First-principles data

crystal; space group; method; elastic modulus c11 [GPa]; elastic modulus c12 [GPa]; elastic modulus c13 [GPa]; elastic modulus c33 [GPa]; elastic modulus c44 [GPa]; elastic modulus c66 [GPa]
alpha-lead(II) oxide; -; r2SCAN+rVV10; 75.8; 75.1; 18.9; 23.5; 21.4; 64.6
Rh5HfP; No. 123; r²SCAN; 360; 197; 168; 380; 100; 174